With WC, we obtain for hexagonal Nb4B2SnSb (space group P-6m2) a density of electronic states g(E) within roughly 0.2 eV on either side of the Fermi level of 0.336 states/eV per atom.
With hybrid DFT (HSE06), we obtain for HfFe5 (space group F-43m) (+2.4% uniaxial strain along [110]) a density of electronic states g(E) within roughly 0.2 eV on either side of the Fermi level of 0.207 states/eV per atom, a spin polarization around the Fermi energy of 24.77 %, a largest on-site spin moment of 3.194 Bohr magnetons, a strain energy of 5.412 meV atom⁻¹ and a stress along the uniaxial loading direction (positive for tension) of 5.080 GPa.
With DFT (PBEsol), we obtain for cubic ordered Sr0.5Ca0.5Cu (space group Fm-3m) a density of electronic states g(E) within roughly 0.2 eV on either side of the Fermi level of 0.750 states/eV per atom, an average Fermi velocity of 5.511 10⁵ m/s, a Hill shear modulus of 19.01 GPa, a Hill-averaged Young's modulus of 48.83 GPa, an elastic stiffness c11 of 62.37 GPa and an elastic stiffness c12 of 25.39 GPa.
Calculations on hexagonal intermetallic Cu6MgAl (space group P-6m2) with DFT (r2SCAN) (remark: doubtful) yield a density of electronic states g(E) within roughly 0.2 eV on either side of the Fermi level of 0.316 states/eV per atom.
Calculations on tetragonal intermetallic MgZr2Rh (space group P4mm) (at 3 GPa) with optB88-vdW yield a density of electronic states g(E) within roughly 0.2 eV on either side of the Fermi level of 0.500 states/eV per atom and an average Fermi velocity of 4.027 10⁵ m/s.
Calculations on tetragonal intermetallic CoPdNi2 (space group P4/mmm) with HISS (remark: doubtful: it relaxed to a cell whose proportions differ from the given one's by over 8%) yield a density of electronic states g(E) within roughly 0.2 eV on either side of the Fermi level of 0.220 states/eV per atom, a spin polarization around the Fermi energy of -23.54 %, a Hill shear modulus of 46.46 GPa, a Hill-averaged Young's modulus of 124.5 GPa, an elastic stiffness c11 of 182.0 GPa and an elastic stiffness c12 of 157.5 GPa.
With r2SCAN+SOC, we obtain for tetragonal intermetallic Mg6SnAl (space group P4/mmm) (remark: doubtful: the k-mesh, or the interpolation on it, may be too coarse) a density of electronic states g(E) within roughly 0.2 eV on either side of the Fermi level of 0.395 states/eV per atom.
Calculations on rhombohedral intermetallic BaIrCuZn (space group R3m) with v2-sregTM yield a density of electronic states g(E) within roughly 0.2 eV on either side of the Fermi level of 0.494 states/eV per atom and an average Fermi velocity of 4.542 10⁵ m/s.
With DFT-LDA, we obtain for cubic HfNb3C4 (hafnium niobium carbide) (space group Pm-3m) a density of electronic states g(E) within roughly 0.2 eV on either side of the Fermi level of 0.310 states/eV per atom, a Hill shear modulus of 227.6 GPa, a Hill-averaged Young's modulus of 551.0 GPa, an elastic stiffness c11 of 726.2 GPa, an elastic stiffness c12 of 112.4 GPa and an elastic stiffness c44 of 186.1 GPa.
With HSE12s, we obtain for orthorhombic HfGe (hafnium germanide) (space group Cmcm) a density of electronic states g(E) within roughly 0.2 eV on either side of the Fermi level of 0.299 states/eV per atom.
With hybrid DFT (HSE06), we obtain for tetragonal ordered Al0.5In0.5Sc (space group P4/mmm) a density of electronic states g(E) within roughly 0.2 eV on either side of the Fermi level of 0.542 states/eV per atom.
With r2SCAN+D3(BJ), we obtain for VSn2S3Se3 (space group R3) (+1.2% biaxial strain in the (0001) plane) a density of electronic states g(E) within roughly 0.2 eV on either side of the Fermi level of 0.282 states/eV per atom, a strain energy of 2.919 meV atom⁻¹ and a direction-averaged in-plane stress σ_ip (positive for tension) of 1.672 GPa.
With DFT (r2SCAN), we obtain for A15 V3Ir (space group Pm-3n) (+2.4% biaxial strain in the (111) plane) a density of electronic states g(E) within roughly 0.2 eV on either side of the Fermi level of 0.548 states/eV per atom, a strain energy of 19.35 meV atom⁻¹ and a direction-averaged in-plane stress σ_ip (positive for tension) of 9.302 GPa.
With vdW-DF-C09, we obtain for rhombohedral intermetallic Zr2Ir3Al2 (space group R-3m) (on the lattice of Zr2Ir3In2) a density of electronic states g(E) within roughly 0.2 eV on either side of the Fermi level of 0.350 states/eV per atom.
Calculations on PbHgS2 (space group Amm2) with rVV10 yield a density of electronic states g(E) within roughly 0.2 eV on either side of the Fermi level of 0.403 states/eV per atom and an average Fermi velocity of 3.318 10⁵ m/s.
With AM05, we obtain for W2CoIr3 (space group R-3m) (remark: not the ground state) a density of electronic states g(E) within roughly 0.2 eV on either side of the Fermi level of 1.276 states/eV per atom, a spin polarization around the Fermi energy of -14.23 % and a largest on-site spin moment of 0.849 Bohr magnetons.
Calculations on cubic intermetallic NbW (space group Fd-3m) (-2% uniaxial strain along [001]) with MVS yield a density of electronic states g(E) within roughly 0.2 eV on either side of the Fermi level of 0.663 states/eV per atom and an average Fermi velocity of 6.951 10⁵ m/s.
With PBEsol+U, we obtain for hexagonal SrZnSi (strontium zinc silicide) (space group P63/mmc) (on the lattice of BaZnSi) a density of electronic states g(E) within roughly 0.2 eV on either side of the Fermi level of 0.334 states/eV per atom.
With PBEsol+SOC, we obtain for tetragonal intermetallic BaIn2Ga2 (space group I4/mmm) (+1.2% biaxial strain in the (110) plane) a density of electronic states g(E) within roughly 0.2 eV on either side of the Fermi level of 0.277 states/eV per atom.
With optB88-vdW, we obtain for trigonal ordered Sn0.5Si0.125Ge0.375 (space group P3m1) a density of electronic states g(E) within roughly 0.2 eV on either side of the Fermi level of 0.036 states/eV per atom.
Calculations on tetragonal intermetallic MoCu2 (space group I4/mmm) (on the lattice of NbCu2) with DFT (r2SCAN) yield a density of electronic states g(E) within roughly 0.2 eV on either side of the Fermi level of 0.645 states/eV per atom, an average Fermi velocity of 5.025 10⁵ m/s, a direction-averaged Drude plasma frequency of 6.399 eV, an in-plane Drude plasma frequency of 7.127 eV, an intraband plasma frequency ω_p (E ∥ c) of 4.610 eV and a direction-averaged ρλ of 7.420 10⁻¹⁶ Ω m².
With DFT-LDA, we obtain for tetragonal intermetallic ZrPdAg (space group P4/nmm) a density of electronic states g(E) within roughly 0.2 eV on either side of the Fermi level of 0.643 states/eV per atom.
Calculations on W3V2C5 (space group P-6m2) with r2SCAN+SOC yield a density of electronic states g(E) within roughly 0.2 eV on either side of the Fermi level of 0.492 states/eV per atom.
With hybrid DFT (HSE06), we obtain for tetragonal ZrNi2Si2 (zirconium nickel silicide) (space group I4/mmm) (+1.5% uniaxial strain along [001], other dimensions held) a density of electronic states g(E) within roughly 0.2 eV on either side of the Fermi level of 0.375 states/eV per atom, a strain energy of 2.681 meV atom⁻¹ and a stress along the uniaxial loading direction (positive for tension) of 4.133 GPa.